crystal & space group & case & theory & conduction band minimum below the vacuum level [eV] \\
\hline
Sr3V2O3S4 & No. 173 & (12-30) slab, outermost layer Sr (out of Sr2O), subsurface O, S, O (out of OS), S (out of OS), VS, SrO (out of Sr2O) and S, from the bulk band edges & r2SCAN & 3.16 \\